Simulation summary

With a calculation of effective masses (r2SCAN on HSE06's structure, without spin-orbit coupling), we obtain for Sr3PbSe2S2 in I4/mmm a direction-averaged effective mass of electrons or holes, whichever is heavier (r2SCAN) of 0.25 mₑ.